Calculated properties

compound & space group & system & method & remark & result & lab value \\
\hline
AlBF6 & Fm-3m & (111) surface & r2SCAN meta-GGA & perhaps lowered by a distortion & surface energy 0.21 J/m² & - \\
(001)-oriented Mg₄Ag₃Tl surface & P4/mmm, #123 & - & r2SCAN meta-GGA & - & surface energy 0.58 J/m² & - \\
ZnI2 & P3m1 & - & r²SCAN+rVV10 & - & density 4.95 g/cm³; energy above competing phases 154 meV/atom; cohesive energy 2.05 eV/atom & ZnI2 (I41/acd): cohesive energy = 128.4 kcal/mol (298 K); ZnI2 (cubic): density = 4.666 g/cm³ (287.35 K) \\
LiCu₃I₄ & Pnma, #62 & - & HSE06+D3 & - & computed band gap 3.18 eV & - \\
La2NiIrO6 & P21/c & - & r²SCAN+U & - & magnetic moment 0.10 μB per atom & - \\
Y2GeO4S & Pbcm & - & HSE06 hybrid DFT & - & formation energy -2.72 eV per atom & - \\
(301)-oriented Mg₁₁Zn₄ScS₁₆ surface & I4/mmm, #139 & - & DFT (PBEsol) & - & surface energy 0.66 J/m² & - \\
BaLaHOF₂ & R-3m, #166 & K substituting for Ba (KBa) & the study of a defect (r²SCAN+rVV10, against HSE06's band edges) & - & dopant's formation energy in mid-gap 1.22 eV & - \\